First-principles data

With HSE06 hybrid DFT, we obtain for Zn substituting for Pd in WPd12 (space group Im-3) (1 in 24) an average DOS within approximately ±0.4 eV of the Fermi level of 0.543 states/eV per atom.
Calculations on a P-on-Te substitution (PTe) in a sheet of InGeTe3 (4.17% P) with PBEsol+D3(BJ) yield a vacuum work function of 5.21 eV.